DFT results

Au$_2$In$_3$Sb$_2$ (Fmm2) (at 6 GPa) was studied in N12, where its DOS near E$_F$ (about ±0.2 eV) equals 0.393 states/eV per atom.
Within vdW-DF-cx, Co$_3$CuInSb (P3m1) is found to have a DOS near E$_F$ (about ±0.2 eV) of 0.829 states/eV per atom, a spin polarization near E$_F$ of 11.06 % and a maximum spin magnetic moment on a single atom of 0.441 μ_B.
Ir$_4$CoAl$_5$ (P4/mmm) (+1.2% biaxial strain in the (001) plane) was studied in MS2, where its DOS near E$_F$ (about ±0.2 eV) equals 0.178 states/eV per atom, its spin polarization near E$_F$ equals 25.32 % and its maximum spin magnetic moment on a single atom equals 0.797 μ_B.
RuCu$_3$Al$_5$ (I$\bar{4}$m2) (+2.4% uniaxial strain along [100]) was studied in DFT (PBEsol), where its DOS near E$_F$ (about ±0.2 eV) equals 0.485 states/eV per atom, its total energy per atom referenced to zero strain equals 3.501 meV/atom and its uniaxial stress (tension positive) equals 3.168 GPa.
Hf$_2$VC$_2$N (Imm2) was studied in DFT (PBEsol), where its DOS near E$_F$ (about ±0.2 eV) equals 0.387 states/eV per atom.
Within v2-sregTM, NdAuAl (P$\bar{6}$2m) (on the lattice of NdCuAl) (remark: doubtful) is found to have a DOS near E$_F$ (about ±0.2 eV) of 0.772 states/eV per atom.
Fe$_5$Co$_3$PtNi (P4mm) was studied in LDA (VWN), where its DOS near E$_F$ (about ±0.2 eV) equals 0.950 states/eV per atom, its spin polarization near E$_F$ equals -57.49 % and its maximum spin magnetic moment on a single atom equals 2.659 μ_B.
Within HSE06 hybrid DFT, Ti3Ru2Al (P4/mmm) (on the lattice of Ti3Cu2Al) is found to have a DOS near E$_F$ (about ±0.2 eV) of 0.590 states/eV per atom, a polycrystalline shear modulus in the Voigt-Reuss-Hill approximation of 79.58 GPa, a modulus of elasticity (Hill average) of 206.4 GPa, an elastic stiffness coefficient c$_{11}$ of 413.8 GPa, an elastic stiffness coefficient c$_{12}$ of 50.64 GPa and an elastic stiffness coefficient c$_{13}$ of 114.2 GPa.
W$_3$Mo$_2$N$_5$ (Cm) (+1% biaxial strain in the (001) plane, other dimensions held) was studied in DFT (PBEsol), where its DOS near E$_F$ (about ±0.2 eV) equals 0.526 states/eV per atom, its total energy per atom referenced to zero strain equals 5.404 meV/atom and its mean biaxial stress (tension positive) equals 8.800 GPa.
Ca$_4$CuO$_5$ (I4/m) (on the lattice of Ca4AgO5) was studied in r2SCAN meta-GGA, where its DOS near E$_F$ (about ±0.2 eV) equals 0.326 states/eV per atom, its spin polarization near E$_F$ equals -99.99 % and its maximum spin magnetic moment on a single atom equals 0.567 μ_B.
Within PBEsol+SOC, SnGe5C2 (Pmm2) is found to have a DOS near E$_F$ (about ±0.2 eV) of 0.052 states/eV per atom.
Within AM05, La$_2$GaTe (P4/mmm) is found to have a DOS near E$_F$ (about ±0.2 eV) of 0.732 states/eV per atom, a mean Fermi velocity ⟨v$_F$⟩ of 3.681 10⁵ m/s and an E − E(Cmcm) of 72.45 meV/atom.